Computed values

1. hexagonal La₂O₃ (space group P-3m1), C incorporated on the La sublattice (CLa): DFT-HSE06 (remark: a lower state of C_La(+2) may be missing; C_La can rearrange into a lower defect; the host may rearrange around C_La(+3)) trap level Et − Ev (3+/2+) 0.43 eV, trap depth Ec − Et (3+/2+) 4.87 eV
2. hexagonal Br₃CdCs (space group P6₃/mmc), vacancy on the Cs sublattice (VCs): r2SCAN+rVV10 with HSE06 band edges (remark: further charges may be stable) trap level Et − Ev (0/-) 0.84 eV, trap depth Ec − Et (0/-) 3.28 eV
3. orthorhombic Cs₄H₁₀Mg₃ (space group Cmce), Zn incorporated on the Mg sublattice (ZnMg), site 4a at 0 0 0: DFT-HSE06 trap level Et − Ev (2+/0) 1.81 eV, trap depth Ec − Et (2+/0) 2.46 eV
4. orthorhombic Al₂S₄Sr (space group Fddd), Al antisite on the S site (AlS), site 32h at 0.0 0.25 0.67: r2SCAN with HSE06 band edges (remark: further charges may be stable) trap level Et − Ev (2-/3-) 4.75 eV, trap depth Ec − Et (2-/3-) 0.06 eV
5. dolomite-type B₂MgO₆Sn, Li incorporated on the Mg sublattice (LiMg): DD-RSH-CAM (remark: further charges may be stable) trap level Et − Ev (0/-) 2.32 eV, trap depth Ec − Et (0/-) 5.54 eV
6. tetragonal BaTe₂ (space group I4/mcm), H at an interstitial site (Hᵢ): r2SCAN+rVV10 with HSE06 band edges (remark: further charges may be stable) trap level Et − Ev (+/-) 0.28 eV, trap depth Ec − Et (+/-) 0.84 eV
7. orthorhombic Cu₂S₃Si (space group Cmc2₁), N incorporated on the S sublattice (NS), site 4a at 0 0.34 0.84: r2SCAN with HSE06 band edges trap level Et − Ev (0/-) 0.12 eV, trap depth Ec − Et (0/-) 2.27 eV
8. HfZrO4 (space group Pc), La on Zr's site next to a vacancy of O, an ordered alloy: DFT-HSE06 trap level Et − Ev (2+/+) 0.44 eV, trap depth Ec − Et (2+/+) 5.15 eV, trap level Et − Ev (+/0) 3.93 eV, trap depth Ec − Et (+/0) 1.65 eV, trap level Et − Ev (0/-) 4.55 eV, trap depth Ec − Et (0/-) 1.04 eV